Computed values

g-C3N4 in P-6m2; r2SCAN+rVV10 with independent particles and HSE06's gap, at 589 nm; birefringence Δn at 589 nm for a photon energy below the direct gap 0.769; real part of the refractive index at 589 nm (provided the direct gap exceeds the photon energy) 2.19
cubic BaGe2Se5 in Fd-3m; r2SCAN+rVV10 with independent particles and HSE06's gap, at 589 nm; birefringence Δn at 589 nm for a photon energy below the direct gap 0.000
tetragonal Zn2GeS4 in I-4; r2SCAN with independent particles and HSE06's gap, at 589 nm; birefringence Δn at 589 nm for a photon energy below the direct gap 0.031; real part of the refractive index at 589 nm (provided the direct gap exceeds the photon energy) 2.49
monoclinic HgWO4 in C2/c; r2SCAN with independent particles and HSE06's gap, at 589 nm; birefringence Δn at 589 nm for a photon energy below the direct gap 0.265; real part of the refractive index at 589 nm (provided the direct gap exceeds the photon energy) 2.24